a-SiO₂ terminated by OH at an areal density of 4.1 nm⁻², band of the symmetric C-H stretch of CH2 bonded to C and N (mixed with the symmetric C-H stretch of CH3 bonded to N; 2 modes per cell) at the reacting site before the step O-H* + O-Hf(NEtMe)3* → (O)2Hf(NEtMe)2* + HNEtMe (earlier: Hf(NEtMe)4 binds at O-H and loses NEtMe as HNEtMe), 1.5 nm² per periodic cell
functional: PBEsol
remark: not checked against measurements; one small patch, and a learned potential made the glass; rough, from few k-points
infrared intensity per cell, sum of the two in-plane polarizations: 140 km/mol

bare silicon (001) surface with a 2×1 reconstruction, band of the bend of SiH bonded to two Cl and Ge (the higher in wavenumber of 2 such; one mode per cell) at the reacting site after the step SiH2Cl2(g) → SiHCl2* + H* (at the two atoms of one dimer (bare Si and bare Ge)), 2.4 nm² per periodic cell
functional: PBEsol
remark: not checked against measurements; the product may have lower forms
absolute IR intensity A per cell (E-field perpendicular to the surface): 1.2 km/mol